DFT results

- In2PAs (Pmn21), +2.25% shear strain between [010] and [001]: DFT (r2SCAN) strain-induced change in total energy 1.105 meV/atom, tangential stress 0.581 GPa